First-principles data

[HLE17] monoclinic YTaN2O (C2/m): directionally averaged hole effective mass (harmonic mean) = 0.363 m₀
[r2SCAN+D3(BJ)] monoclinic C18H10Cl2Bi2 (P2_1/c) (remark: doubtful): directionally averaged hole effective mass (harmonic mean) = 2.324 m₀
[DFT (r2SCAN)] Cd5BeS3Te3 (Cm), -3.6% biaxial strain in the (001) plane, other dimensions held: directionally averaged hole effective mass (harmonic mean) = 0.363 m₀, strain energy E_s = 29.60 meV per atom, half-trace of the in-plane stress tensor (compression negative) = -4.881 GPa
[GLLB-SC] tetragonal CSe2 (P4_2/mnm) (remark: doubtful): directionally averaged hole effective mass (harmonic mean) = 1.871 m₀
[AM05] tetragonal AgCuBi2O2Se2 (P-4m2) (remark: doubtful: the gap is so narrow that the bands may be inverted): directionally averaged hole effective mass (harmonic mean) = 0.457 m₀
[HSEsol+SOC] cubic NaBa4Ta3O12 (Im-3m), +4.5% shear, axes [110] and [001] (remark: doubtful: the result may have an error that comes from the set-up or the analysis): directionally averaged hole effective mass (harmonic mean) = 0.904 m₀
[HLE17] trigonal WTeO6 (P-3) (remark: doubtful): directionally averaged hole effective mass (harmonic mean) = 8.793 m₀
[BEEF-vdW] CdHfF6 (P-3): directionally averaged hole effective mass (harmonic mean) = 3.345 m₀
[r2SCAN+D3(BJ)] hexagonal GaAlS2 (P-6m2): directionally averaged hole effective mass (harmonic mean) = 0.575 m₀, modulus of rigidity (Hill average) = 22.63 GPa, E_VRH = 55.98 GPa, elastic modulus C11 = 121.9 GPa, elastic modulus C12 = 35.18 GPa
[rev-vdW-DF2] monoclinic S (C2/c): directionally averaged hole effective mass (harmonic mean) = 1.901 m₀
[DFT (r2SCAN)] tetragonal CuAl3P2Se2 (P-4m2): directionally averaged hole effective mass (harmonic mean) = 0.669 m₀, modulus of rigidity (Hill average) = 39.34 GPa, E_VRH = 101.6 GPa, elastic modulus C11 = 146.7 GPa, elastic modulus C12 = 36.29 GPa
[DFT-PBEsol] monoclinic PbSbSe2I (C2/m): directionally averaged hole effective mass (harmonic mean) = 0.519 m₀
[DFT-PBEsol] orthorhombic Al5As4Sb (Imm2): directionally averaged hole effective mass (harmonic mean) = 0.334 m₀
[DFT-PBEsol] rhombohedral Ba2PBr (R-3m) (remark: doubtful): directionally averaged hole effective mass (harmonic mean) = 1.280 m₀
[DFT (r2SCAN)] orthorhombic ScGa2InN4 (Pmm2) (remark: doubtful): directionally averaged hole effective mass (harmonic mean) = 0.844 m₀
[SOGGA] tetragonal LaVO4, under uniaxial strain of -1% in the [100] direction (remark: doubtful): directionally averaged hole effective mass (harmonic mean) = 1.425 m₀